Computed values

We ran PET-OMat-S (machine-learned potential) on orthorhombic Ag₂AuSn in Cmcm, no. 63 (remark: doubtful: the cell and its end members may not have kept one structure) and found that its energy of mixing from Au3Sn and Ag3Sn in the Cmcm structure is -14.02 meV/atom. We ran r²SCAN+SOC on orthorhombic AgAu₂Sn in Cmc2₁, no. 36 (remark: doubtful: it includes the strain energy of another functional's geometry) and found that its energy of mixing from Au3Sn and Ag3Sn in the Cmcm structure is -11.01 meV/atom.